compound; system; theory; remark; (+1/-1) defect level above the top of the valence band [eV]; (+1/-1) defect level below the bottom of the conduction band [eV]
chalcopyrite silver aluminum ditelluride; Si_{Al} center; r2SCAN+rVV10 with HSE06 band edges; further charges may be stable; 1.35; 0.77